Simulation summary

rev-vdW-DF2 gives Hf(NMe2)4 adsorbed on bare WC(0001), ending in W (coverage 1.14 per nm², intact) (remark: the same calculation in r2SCAN+rVV10 missed its lab check; at best metastable, as a reacted form is lower in r2SCAN+rVV10) an adsorption energy (negative if bound) of -3.63 eV.
rev-vdW-DF2 predicts that the transition state for diffusion of N into the Nb(110) surface (1.6 N atoms/nm², between its most stable site up to 2.15 Å deep and that 2.15 to 4.3 Å deep) has a height of N above the clean surface's top atoms of -2.82 Å, a distance from N to the nearest Nb of 1.99 Å and a Bader charge of N of -1.51 e.
PBEsol ΔSCF on r2SCAN geometries gives the germanium-lithium pair (Ge_Si–Li_i) in alpha-quartz SiO2 (charge -1, atom: Li with 4 O at 1.74 to 2.18 Å, part of the defect) (remark: such values missed their lab check, which had only other elements) a core-level Li 1s binding-energy shift (relative to interstitial Li at charge +1) of -4.00 eV.
LDA on r2SCAN+rVV10 geometries gives a Pca2_1 Hf0.5Zr0.5O2(001) ferroelectric capacitor with Si-terminated CoSi2(001) electrodes under short-circuit boundary conditions (8 cation planes thick, ordered alloy, fluorite-type CoSi2 strained to fit the film, abrupt single-domain model, polarization counted from cubic fluorite, with 1/2 H added for each outermost cation at its top interface, at the bottom electrode) (remark: the same calculation in r2SCAN+rVV10 missed its lab check; the electrode is strained by up to 5.1%; includes any change in the interface's bonding) a change in the electron barrier on polarization switching (pointing away from the electrode minus toward it) of -0.08 eV.
HSE06 predicts that O-deficient site (V_O) with added S close to the a-SiO2/a-InGaZnO4 interface (6.4 angstroms inside the InGaZnO4 (amorphous) from interface 1) (remark: one site in one model; a metastable level; includes a wider rearrangement of the stack; an unsure charge correction; this method missed its lab check) has a transition level above valence band of amorphous InGaZnO4 (+3/+2) of 1.00 eV.
rev-vdW-DF2 gives CH2NH2 adsorbed on Al/Cu-terminated θ-CuAl2(101) a net Bader charge on the adsorbate of -0.78 e, a work function change on adsorption (one adsorbate per 1.41 nm²) of -0.51 eV and a highest harmonic wavenumber of the adsorbate of 3341 cm-1.
PBEsol predicts that the band of the bend of OH bonded to two Hf (the highest in wavenumber of 3 such; one mode per cell) at the reacting site before the step O-H* + O-HfCl3* → (O)2HfCl2* + HCl (earlier: HfCl4 binds at O-H and loses Cl as HCl; one surface proton had also moved) on hydroxylated m-HfO2(001) with 7.6 bridging OH/nm² (in-plane cell area of 1.1 nm²) (remark: such values missed their lab check in r2SCAN+rVV10) has a harmonic wavenumber of 1158 cm-1.
r²SCAN gives diffusion of the interstitial C in bulk fluorite CoSi2 (remark: not checked against measurements; the defect's lowest form includes an antisite, and might come apart; some host atoms leave their sites in the lowest form) a migration barrier of 1.52 eV.
PBEsol ΔSCF on r2SCAN+rVV10 geometries gives a surface Ru atom (bonded to 9 Ru, and to 2 C and Co of the adsorbate; 1.0 Å below the adsorbate-free surface's top heavy atom) beside reacted dicobalt hexacarbonyl tert-butylacetylene (split into C12H9Co2O6 (on O and Ru) and H (on Ru)) on Ru(0001), with a quarter layer of O in hcp hollows (2×2) (coverage 0.57 per nm²) (remark: its lab check passed, but had no case like this; other products may be lower) a core-level Ru 3d5/2 binding energy (from the Fermi level, calibrated to one measured line) of 279.99 eV and a core-level Ru 3d5/2 binding-energy shift (relative to the substrate's own line) of 0.00 eV.
HSE06 on r2SCAN geometries predicts that an O atom (bonded to 2 In and 1 Ga; 3.12 Å from the defect) at an O vacancy (charge +2; the missing O was bonded to 2 In and 1 Ga; nearest metals Ga at 1.8 Å, In at 2.0 Å, In at 2.5 Å, In at 3.4 Å and Zn at 3.5 Å) in amorphous In-Ga-Zn oxide (In:Ga:Zn = 3:1:1) (remark: such values missed their lab check; a learned potential made the glass; includes a lasting rearrangement of the glass) has a quadrupole coupling C_Q of ¹⁷O of 6.33 MHz.
rev-vdW-DF2 gives the reaction SiH3CH3* → SiH2CH3* + H* on Ni/Si-terminated NiSi(111) precovered with 5.2 CH3 per nm² (1.16 nm² cell) (remark: this method missed its lab check on clean surfaces' barriers; DFT didn't follow the whole path) an activation barrier from the adsorbed reactant of 0.53 eV, a reverse activation barrier from the separately adsorbed products of 0.60 eV and an energy of the transition state less that on the clean surface, both relative to the gas of 0.46 eV.
DD-PBE0 on HSE06 geometries gives the nitrogen-strontium pair (N_O–Sr_Zr) in monoclinic ZrO2 (space group P21/c, no. 14) (charge +2, spin 1/2, on the O site with 3 Zr at a mean 2.09 Å, about C1 symmetry, nucleus: Zr with 6 O at 2.07 to 2.20 Å and 1 N at 2.41 Å, 2.41 Å from the atom with the most spin) (remark: the isotropic part lacks core polarization) an axial ⁹¹Zr hyperfine coupling b (A∥ = a + 2b) of 0.67 MHz.
ωB97M-V/SMD//B3LYP-D4 gives the first transition state in the aqueous cleavage of the Si-O bond of Si(OH)3-OSiH3 (a cluster model of SiO2) by H3PO4 (4 further explicit waters, etchant at 1 mol/L, associative path; at this point: Si-O forms and H transfer) a Si-O Wiberg bond order (bond to the leaving group) of 0.66, an intrinsic atomic orbital charge on the central Si of 1.90 e, an intrinsic atomic orbital charge on the leaving O of -1.03 e and a Si-O Wiberg bond order (forming bond) of 0.22.
r²SCAN predicts that a substitutional rhodium impurity at the lead site in rhombohedral ordered PbZr0.5Ti0.5O3 (space group R3m, no. 160) (substitutional site 3a, coordination number 9 with O ligands, mean bond length at the site 2.77 Å) has a Bader charge of the Rh atom (defect charge +4) of 1.48 e, a Bader charge of the Rh atom (defect charge +2) of 1.52 e, a Bader charge of the Rh atom (defect charge +1) of 1.27 e, a Bader charge of the Rh atom (defect charge 0) of 0.83 e and a Bader charge of the Rh atom (defect charge -1) of 0.53 e.
RPBE gives an individual Au adatom on Ti(0001) at +1.5% (tensile) in-plane biaxial strain (remark: not checked against measurements) a hopping diffusion barrier in the easiest direction of 0.108 eV.
r²SCAN gives a Zn atom (bonded to 4 O at 1.93 to 2.01 Å) (the higher in coupling of 2 such) in amorphous In-Zn oxide (In:Zn = 1:5) (defect-free, quenched sample 4) (remark: such values missed their lab check; a learned potential made the glass) a quadrupole coupling C_Q of ⁶⁷Zn of 5.4 MHz and a field-gradient asymmetry η of 0.37.